DFT results

r²SCAN+D3(BJ) gives K2CaCl4 [C2/m] an average electron effective mass of 0.89 m₀. MGGAC gives RbBaAs [F-43m] (remark: doubtful) an average electron effective mass of 0.28 m₀.